cubic Cu in Fm-3m, interstitial N paired with Mo substituting for Cu, separated by 1.84 Å, 4 host atoms adjacent to both, 5 Cu around N, 108-site supercell
functional: r²SCAN
shortest N-Cu distance: 1.93 Å